Computed values

1. YZr4Mn5 in P4/mmm: DFT (r2SCAN) DOS within ~0.2 eV of EF 1.216 states/eV per atom, degree of spin polarisation around EF -56.41 %, largest atomic spin magnetic moment 3.169 μB
2. MnReIr8 in P4/m, ↑↑ spin arrangement: BLYP (remark: doubtful) cell volume per atom 15.1 Å³/atom